r2SCAN+rVV10 run on α-cristobalite SiO2(101) with 4.9 single silanols per nm², after replacing 1.2 OH per nm² by F, 1.63 nm^2 surface supercell finished: broken backbonds per supercell = 0.0
r2SCAN+rVV10 run on initially clean Ni(111) after adsorption of 9.6 S atoms per nm², 0.62 nm^2 surface supercell (remark: a rebuilt layer, which a real surface needn't reach; its electronic state is in doubt) finished: broken backbonds per supercell = 14
r2SCAN+rVV10 run on initially clean Al(111) after adsorption of 10.9 Cl atoms per nm², 0.83 nm^2 surface supercell (remark: a rebuilt layer, which a real surface needn't reach) finished: broken backbonds per supercell = 17
r2SCAN+rVV10 run on 2×1-reconstructed Si0.5Ge0.5(100) surface, one H on each dimer atom, after it has adsorbed 3.3 HCl per nm², 1.23 nm^2 surface supercell (remark: a rebuilt layer, which a real surface needn't reach; one random arrangement of the alloy) finished: broken backbonds per supercell = 4
r2SCAN+rVV10 run on Si(100) slab with HF uptake of 5.1 molecules per square nanometre, built from the bare p(2×2) surface with buckled dimers, 1.18 nm^2 surface supercell (remark: a rebuilt layer, which a real surface needn't reach) finished: broken backbonds per supercell = 2
r2SCAN+rVV10 run on initially clean Cu(110) after adsorption of 1.4 H atoms per nm², 0.72 nm^2 surface supercell finished: broken backbonds per supercell = 0.0
r2SCAN+rVV10 run on a rearranged form of bare β-Ga2O3(010), after replacing 2.9 O per nm² by 2 Br each, 1.37 nm² cell (remark: a rebuilt layer, which a real surface needn't reach) finished: broken backbonds per supercell = 2
r2SCAN+rVV10 run on clean (100) surface of MgO following HBr adsorption to a coverage of 5.7 molecules/nm², 1.41 nm^2 surface supercell (remark: a rebuilt layer, which a real surface needn't reach) finished: broken backbonds per supercell = 10